First-principles data

| compound | system | theory | remark | result |
|---|---|---|---|---|
| Al_In near the a-Al₂O₃/a-In₃GaZn₂O₈ interface | d = 0.1 Å from interface 1 into a-Al₂O₃, local coordination 5 × O | hybrid DFT (HSE06) | one site in one model; involves a charge at which the stack's own anions bond to each other; this method missed its lab check | transition level above valence band of amorphous In3GaZn2O8 (+2/0) 1.02 eV; transition level below conduction band of amorphous In3GaZn2O8 (+2/0) 1.25 eV; transition level above valence band of amorphous Al2O3 (+2/0) 0.85 eV; transition level below conduction band of amorphous Al2O3 (+2/0) 4.59 eV |
| interstitial O near the a-HfO₂/a-In₃GaZn₂O₈ interface | interface 2, 4.3 Å inside the a-In₃GaZn₂O₈, the +2 charge state binding to 2 In and 2 Zn, the -2 state to 3 In and 1 Zn | HISS | one site in one model; the defect moves or rebonds away from this site; its depth differs with its charge; the same calculation in HSE06 missed its lab check | transition level above valence band of amorphous In3GaZn2O8 (+2/+1) 1.00 eV |